1. cubic LiCaF3 (Pm-3m): GW (G0W0 from PBE) theoretical band gap 10.69 eV
2. HfZr2CN2 (P-3m1): r2SCAN volume 12.3 Å³/atom